At the PBEsol level, the band of the bend of OH bonded to Si (mixed with the Si-O stretch of OH bonded to Si; motion of the slab's own bonds; the higher in wavenumber of 2 such; 2 modes per cell) at the reacting site before the step O-SiMe3* + SiCl4 → O-SiCl3* + SiMe3Cl (earlier: SiMe3(NMe2) binds at O-H and loses NMe2 as HNMe2) on (101)-oriented alpha-cristobalite SiO2 with 4.9 Q3 Si-OH surface sites per nm² (1.6 nm² per periodic cell) (remark: not checked against measurements) shows an I_IR per cell (E ⊥ surface) of 11 km/mol.